First-principles data

Q: What does HSE06 give for substitutional gallium on the aluminum site paired with substitutional hafnium on the aluminum site (Ga_Al–Hf_Al) in theta-aluminum(III) oxide (ground-state configuration in each charge state) (remark: not checked against measurements)?
A: The shift of the defect formation energy on -1.5% hydrostatic volume change, q = +1, Fermi level pinned at the valence band maximum is 257 meV, the shift of the defect formation energy on +1.5% hydrostatic volume change, q = +1, Fermi level pinned at the valence band maximum is -252 meV, the change in defect formation energy at -2% biaxial strain in the (001) plane for charge state +1, with the Fermi level at the VBM is 520 meV, the change in defect formation energy at +2% biaxial strain in the (001) plane for charge state +1, with the Fermi level at the VBM is -529 meV, the change in defect formation energy at -1% strain under uniaxial stress along [100], charge state +1, Fermi level at the VBM is 60 meV and the change in defect formation energy at +1% strain under uniaxial stress along [100], charge state +1, Fermi level at the VBM is -62 meV.

Task: estimate the PBE0-D3(BJ)/SMD//B3LYP-D4 result for W-O bond breaking by H3PO4(aq) in WO3 modeled as a WO2(OH)-OWO2OH cluster (extra explicit waters: 4, etchant: 1 M, path: new group binds to the metal first) (remark: this method missed its lab check; B3LYP-D4 and ωB97M-V disagree, so the saddle may be misplaced; the metal has fewer neighbors than in many solids, so may react far more easily than its film; the metal may hold too few waters; ωB97M-V's barriers on metals are below measured ones; forms with a further bridge, which can be much lower, were left out).
Answer: ΔG‡ at 25 °C (maximum rise in G from the reactants or any prior minimum) 43.1 kJ mol⁻¹ and base-10 logarithm of the per-bond Eyring rate in s⁻¹ at 25 °C and an etchant concentration of 1 mol L⁻¹ 5.2

Task: estimate the HSE06 result for a gallium-on-zinc antisite defect paired with an indium monovacancy (Ga_Zn–V_In) in monoclinic indium gallium zinc oxide in P2/m (ordered-cation cell, In site, coordination number 6 (O), d_avg = 2.19 Å, M = 1 μB (q = -1), M = 0 μB (q = -2)) (remark: from an extrapolated curve; such barriers missed their lab check, and real ones can be far lower).
Answer: Marcus electron-capture barrier, q = -1 0.08 eV, classical barrier for hole capture at charge state -2 (configuration-coordinate diagram) 0.02 eV and Marcus barrier for hole capture in charge state -2 0.00 eV

Task: estimate the r2SCAN result for an O atom (bonded to 3 Ga; 2.97 Å from the defect) at an O vacancy holding two H (charge 0; as two H on metals; the missing O was bonded to 2 Ga and 2 Zn; nearest metals Ga at 2.2 Å, Ga at 2.4 Å, Zn at 2.5 Å, Zn at 2.6 Å and Ga at 3.6 Å) in non-crystalline Ga-Zn oxide of metal composition Ga:Zn = 2:1 (remark: such values missed their lab check; a learned potential made the glass; the sign means little, as η is near 1).
Answer: oxygen-17 quadrupolar coupling C_Q 4.71 MHz and quadrupolar asymmetry 0.93

Q: What does r2SCAN on r2SCAN+rVV10 geometries give for the reaction Si-Si + HCl → Si-Cl + H-Si of one molecule with one Si-Si bond in amorphous Si52N56H16 (a model of Si-rich SiN:H at 13 at.% H concentration) (at the bond with the lowest TS energy found) (remark: barely checked against measurements; the glass is a bond-switching model; probably about 0.2 eV too low, to judge by coupled cluster on molecules; the molecule may have easier ways to react; the attacked bond doesn't fully break; a higher saddle may lie on the way)?
A: The transition-state energy above the molecule's lowest state beside the bond is 1.24 eV.

Task: estimate the optB86b-vdW on r2SCAN geometries result for Fe migration by the vacancy mechanism in TaN in P-62m (on Ta's site, paired with a vacancy of Ta) (remark: not checked against measurements; activation energies built on it missed their lab check).
Answer: activation energy for migration in the [001] direction 3.53 eV, upper bound on Em for in-plane migration in (001) 4.28 eV, upper bound on the 3D migration barrier 4.39 eV and highest saddle-point energy for solute jumps, relative to the most stable solute–vacancy pair 2.60 eV

Q: What does LAK on r2SCAN geometries give for β-Ga2O3 (C2/m) with Lu on 1.67% of the Ga sites (6.3×10²⁰ cm⁻³) (periodic array of neutral dopants, site beside 6 O, at the undoped r2SCAN lattice, no spin-orbit coupling) (remark: not checked against measurements)?
A: The host-band free-carrier density normalised to the dopant density is 0.00.

Task: estimate the r2SCAN result for C on O's site with added H near the interface of amorphous Al2O3 on β-Ga2O3(-201) (β-Ga2O3, 0.8 Å from interface 1) (remark: one site in one model; the defect moves or rebonds away from this site; the passivant doesn't stay bonded at the defect; an unsure charge correction; not checked against measurements).
Answer: binding energy (positive if bound) relative to interstitial H 4.3 Å into the β-Ga2O3 (Fermi level at the VBM of β-Ga2O3) -0.37 eV